alpha-CV$_{2}$(001) (5.0 Å thick layer) was studied in r²SCAN, where its surface energy equals 3.40 J/m2.

Within rVV10, a Se$_\text{I}$ center (site 1 of 2) in triclinic I$_{2}$O$_{15}$S$_{4}$ [P1] (Se doping level: 16.7%) (remark: doubtful: two programs disagree under rVV10) is found to have a largest spin moment on one atom of 0.258 μB.

A Sn$_\text{Al}$ center in hexagonal Al$_{2}$Mg$_{3}$Pt$_{3}$ [P6$_{3}$/mcm] (1 out of 8) was studied in SCAN, where its density of states within about 0.4 eV of the Fermi level equals 0.322 states/eV per atom.

Within DFT-LDA, a neutral V$_\text{Cu}$ center in rhombohedral Cu$_{3}$Mg$_{2}$Ni [R-3m] (24 atoms per supercell, pure elements as reference) (remark: doubtful: it includes the strain energy of another functional's geometry) is found to have a formation energy of 1.45 eV.

Within r²SCAN, rhombohedral Co$_{4}$Rh$_{3}$(11-20) [R-3m] (3.9 Å thick layer) is found to have a calculated band gap of 0.00 eV.

Within r2SCAN+SOC, the (001) surface of Ti3MoIr [Cmcm] (thickness t = 4.4 Å) is found to have a density of states within about 0.2 eV of the Fermi level of 0.833 states/eV per atom.

Within GGA-PBEsol, a neutral Sc-on-Sn antisite in Sc3SnN2 [P63/mmc] (36-atom cell) is found to have a density of states within about 0.4 eV of the Fermi level of 0.402 states/eV per atom.

Within HSE, orthorhombic BaS$_{3}$Sn(010) [Pnma] (3.9 Å thick layer) is found to have a mean distance to the nearest neighbour of 2.516 Å, a distance between the film's outermost nuclei of 3.404 Å and a shortest distance between two atoms of 2.348 Å.

Within HISS, a Cd$_\text{Ca}$ center in tetragonal Ca$_{2}$SrZn$_{2}$ [P4/mbm] (Cd doping level: 25%) is found to have a density of states within about 0.4 eV of the Fermi level of 0.580 states/eV per atom.

KHI2 [I4/mcm] was studied in GGA-PBEsol, where its static dielectric constant equals 8.9.

Within MACE-MPA-0 (machine-learned potential), hexagonal Mn$_{2}$Te$_{3}$ [P6$_{3}$/mcm] is found to have a volume of 24.8 Å³/atom.

rhombohedral Cd$_{4}$SSe$_{4}$Zn(11-20) [R3m] (8.4 Å thick layer) was studied in DFT-LDA (remark: doubtful: it includes the strain energy of another functional's geometry), where its surface energy equals 0.42 J/m2.

Within r²SCAN, tetragonal CaMo$_{2}$O$_{8}$Sr [I-4m2] is found to have a lattice constant a of 7.530 Å and a lattice constant c of 6.708 Å.

Within r²SCAN, the (110) surface of BaAu2InSn [P4/nmm] (9.8 Å film) is found to have a density of states within about 0.2 eV of the Fermi level of 0.431 states/eV per atom.

An O$_\text{S}$ center (6-fold site) in orthorhombic BaHfS$_{3}$ [Cmmm] (1 out of 18) was studied in r2SCAN+D3(BJ), where its calculated widest gap near the Fermi level equals 1.525 eV and its calculated gap between filled and empty levels equals 1.525 eV.

tetragonal Fe$_{4}$Hf$_{3}$Zr(110) [P4/mmm] (11.0 Å thick layer) was studied in GGA-PBEsol, where its work function equals 4.33 eV.

Within HSE12s, the (10-10) surface of PdNi5 [P-62m] (7.5 Å film) is found to have a calculated band gap of 0.00 eV.

Within rev-vdW-DF2, KOsOCl4 [P-1] (remark: doubtful: it relaxed to a cell whose proportions differ from the given one's by over 8%) is found to have a volume of 22.1 Å³/atom.

Within HSE, tetragonal Cu$_{8}$Rh [I4/mmm] is found to have a density of states within about 0.4 eV of the Fermi level of 0.285 states/eV per atom.

Within PET-OMat-S (machine-learned potential), a neutral S vacancy (site 1 of 3) in Sn3Ge4S3Te4 [Cm] (42-atom cell, from the pure elements) is found to have a formation energy of 1.82 eV.

Within vdW-DF2, a Sb$_\text{Fe}$ center (15-fold site) in xifengite (Fe$_{5}$Si$_{3}$) (1 out of 20) is found to have a density of states within about 0.4 eV of the Fermi level of 0.781 states/eV per atom, a spin polarisation near the Fermi level of -42.45 % and a largest spin moment on one atom of 1.918 μB.

rhombohedral Cd$_{8}$S$_{7}$Se [R3m] was studied in DFT-LDA, where its calculated widest gap near the Fermi level equals 0.648 eV and its calculated gap between filled and empty levels equals 0.648 eV.

A (11-20) thin film of As$_{2}$Mg$_{2}$Y (approximately 11 Å thick, indexed in the unit cell of the ordered structure) was studied in TASK, where its density of states within about 0.2 eV of the Fermi level equals 0.419 states/eV per atom.

The (100) surface of ZnAs2 [P43212] (8.0 Å film) was studied in r2SCAN+D3(BJ)-ATM, where its surface energy equals 0.92 J/m2.